## the gas-phase dissociative electron attachment e⁻ + SeO(OH)2 → Se(OH)2⁻ + O
PBE0-D3(BJ)//ωB97X-D3(BJ) results
remark: not checked against measurements
minimum energy thermochemically required for the reaction at 0 K: 3.34 eV